{"formula": "wolframite-type MoO4Zn", "xc": "BSE on r2SCAN", "O K-edge XLD [Mb]": 4.22, "BSE depth of the lowest-energy O K-edge XAS peak below the CBM [eV]": 1.5}
{"formula": "Be2Sn2AsP3", "sg": "C2", "xc": "AMSET without the carriers' screening of phonons (r2SCAN's bands fitted to HSE06's, with spin-orbit coupling)", "AMSET hole drift mobility at T = 600 K [cm2/V·s]": 126, "S (AMSET, p = 10¹⁹ cm⁻³, T = 600 K) [μV/K]": 332, "μ_h (AMSET, 600 K, second-best axis) [cm2/V·s]": 118, "hole POP scattering rate at 600 K (undoped crystal) [per ps]": 33.5, "Fröhlich scattering fraction for holes in the impurity-free crystal at 600 K [%]": 93, "AMSET electrical conductivity at 600 K for a hole concentration of 10¹⁹ cm⁻³ [S/cm]": 125}
{"formula": "In2Mg2SSe4", "sg": "No. 164", "xc": "HSE06", "theoretical minimum direct energy gap [eV]": 1.62}
{"formula": "BrDyMoO4", "sg": "No. 2", "case": "(100) slab", "xc": "r2SCAN", "remark": "4f levels left out", "ionization potential [eV]": 8.0}
{"formula": "Al8As7Bi", "sg": "No. 216", "xc": "r2SCAN", "phononic thermal conductivity κ_ph parallel to the crystallographic a axis at 300 K from the BTE at the r2SCAN level [W m-1 K-1]": 37.71, "lattice thermal conductivity along the b axis at 300 K (BTE, r2SCAN) [W m-1 K-1]": 37.71, "lattice contribution to the c-axis thermal conductivity at 300 K from Boltzmann transport theory at the r2SCAN level [W m-1 K-1]": 37.71, "Λ at κ_cum/κ_L = 0.5 (r2SCAN phonon BTE, 300 K) [nm]": 199.3, "mean κ_lat at 300 K with no phonon–isotope scattering (r2SCAN phonon BTE) [W m-1 K-1]": 37.71, "four-phonon (4ph) share of scattering among the phonons responsible for heat transport at 300 K from the Peierls–Boltzmann equation in r2SCAN [%]": 14.3}
{"formula": "Mn3(BO3)2", "sg": "Pnnm", "xc": "r2SCAN", "theoretical band-gap energy [eV]": 2.7}
{"formula": "Bi2Nb2O9Sr", "sg": "No. 36", "xc": "HSEsol", "static dielectric constant": 93, "experiment": "static permittivity = 190 (ceramic, 298 K, small-signal, approximate)"}
{"formula": "LiNbO3-type ZnSnO3", "sg": "R3c", "xc": "PBEsol", "minimum principal converse piezoelectric coefficient d with the field along the polar axis [pC/N]": 0.5, "highest piezoelectric coupling k² for thickness-shear vibration [%]": 2.1, "maximum e31,f [C/m2]": 0.54, "maximum energy harvesting figure of merit e31,f²/ε [GPa]": 1.5}
{"formula": "Mo3Nb4Ti", "sg": "No. 47", "xc": "isotropic Eliashberg theory in r2SCAN", "isotropic Eliashberg T_c [K]": 4.6}
{"formula": "InIr2Sr2", "sg": "No. 15", "case": "(101) slab", "xc": "r2SCAN", "surface energy σ [J/m²]": 0.9}
{"formula": "AlO3Pr", "sg": "No. 167", "case": "temperature: 300", "xc": "Boltzmann equation in the hybrid HSE06", "direction-averaged lattice thermal conductivity κ_lat at 300 K from the HSE06 phonon BTE [W m-1 K-1]": 7.88, "phonon thermal conductivity κ_ph in the direction where it is lowest, from the Boltzmann equation with HSE06 at 300 K [W m-1 K-1]": 6.85, "ratio of κ_L along the most conductive direction to that along the least conductive at 300 K (Boltzmann transport, HSE06)": 1.45, "mean frequency-normalised phonon linewidth at 300 K from HSE06 Boltzmann transport [%]": 2.35, "off-diagonal share of the lattice thermal conductivity at 300 K in an HSE06 BTE calculation [%]": 7.75}
{"formula": "Ca4Cu3Mn2O4S4", "sg": "No. 72", "xc": "r2SCAN", "max. atomic moment [μB]": 3.55, "saturation magnetic polarisation J_s [T]": 0.00, "absolute value of the spin polarization at E_F [%]": 0.00, "magnetic energy difference ΔE = E_other − E_FM (lowest-energy other order) [meV per magnetic atom]": -5}
{"formula": "Sc2SeS2", "sg": "Fddd", "xc": "r2SCAN+rVV10", "bulk modulus K [GPa]": 62}
{"formula": "CaGe2Zn", "sg": "No. 164", "xc": "r2SCAN", "formation enthalpy [eV/atom]": -0.4}
{"formula": "LiNaSe", "sg": "No. 62", "xc": "r2SCAN+rVV10", "phononic thermal conductivity κ_ph parallel to the crystallographic a axis at 300 K from the BTE at the r2SCAN level [W m-1 K-1]": 3.46, "lattice thermal conductivity along the b axis at 300 K (BTE, r2SCAN) [W m-1 K-1]": 4.01, "lattice contribution to the c-axis thermal conductivity at 300 K from Boltzmann transport theory at the r2SCAN level [W m-1 K-1]": 3.30, "Λ at κ_cum/κ_L = 0.5 (r2SCAN phonon BTE, 300 K) [nm]": 14.7, "mean κ_lat at 300 K with no phonon–isotope scattering (r2SCAN phonon BTE) [W m-1 K-1]": 3.76, "four-phonon (4ph) share of scattering among the phonons responsible for heat transport at 300 K from the Peierls–Boltzmann equation in r2SCAN [%]": 15.5}
{"formula": "AsCuHfSi", "sg": "No. 129", "case": "gap: HSE06", "xc": "Meep, on r2SCAN", "reticle-induced offset in best focus between two pitches [nm]": 6.7, "image contrast of the mask's dense lines [%]": 93.5}
{"formula": "Br4CuGa", "sg": "No. 112", "xc": "HSE06", "theoretical minimum direct energy gap [eV]": 3.31}
{"formula": "MgSe3Zn2", "sg": "No. 36", "xc": "HSE06", "electron Fermi-surface complexity factor calculated with the HSE06 hybrid functional": 1, "HSE06 electron effective mass along the lightest direction [m₀]": 0.16, "effective mass m* of electrons along the axis of largest mass from the HSE06 hybrid functional [m₀]": 0.18, "minimum same-k energy spacing from the lowest conduction band to the next near the conduction band minimum in HSE06 [eV]": 0.98, "assured N_v*K* for electrons (HSE06)": 1, "assured DOS mass m_d* for electrons from HSE06 [m₀]": 0.16}
{"formula": "Y4C2F", "sg": "R3m", "xc": "HSE06", "remark": "the magnetic order is undecided", "max. atomic moment [μB]": 0.08, "saturation magnetic polarisation J_s [T]": 0.02}
{"formula": "Y3In5O12", "sg": "Ia-3d", "xc": "r2SCANh", "V/N [Å3/atom]": 14}
{"formula": "Al16Ni7Ti6", "sg": "No. 225", "xc": "r2SCAN, at 300 K with vibrations", "r2SCAN volume at 300 K including vibrational effects [Å3/atom]": 14.09}
{"formula": "Cu2Nb2O7", "sg": "No. 2", "xc": "Boltzmann equation in r2SCAN+U", "remark": "without scattering by spins", "κ_L,max/κ_L,min at 300 K from the r²SCAN+U phonon BTE": 1.88, "lattice thermal conductivity along the least conductive direction at 300 K (BTE, r2SCAN+U) [W m-1 K-1]": 1.48, "orientation-averaged phonon thermal conductivity at T = 300 K from r²SCAN+U Boltzmann transport calculations [W m-1 K-1]": 1.92, "orientationally averaged lattice contribution to the thermal conductivity for a crystallite size of 50 nm at 300 K (DFT+U, r2SCAN functional) [W m-1 K-1]": 1.6}
{"formula": "CrSi2-type HfSn2", "xc": "r2SCAN+rVV10", "a-axis plasma frequency [eV]": 4.88, "plasma frequency along the b axis [eV]": 4.88, "unscreened plasma frequency along c [eV]": 4.37, "maximum directional plasma frequency ω_p,max [eV]": 4.88}
{"formula": "NbSeTa", "sg": "No. 129", "xc": "r2SCAN+rVV10", "formation enthalpy [eV/atom]": -0.6}